Compound, Space group, Theory, Average electron effective mass [m_e]
Cs2CdPbBr6, #225, PBEsol, 0.26